First-principles data

amorphous Al2O3 on amorphous SiO2, O atom (bonded to 1 H at 1.00 Å and 2 Al at 1.77 to 1.80 Å; bonded to the added H; 1.2 Å into the amorphous Al2O3 from the interface) at interstitial H (charge +1; 0.4 Å into the amorphous Al2O3 from the interface) in a stack by HSE06 ΔSCF (remark: atoms' shifts narrowly missed their lab check; one small model of the interface) => O 1s binding energy shift with respect to the same atom without the defect 3.76 eV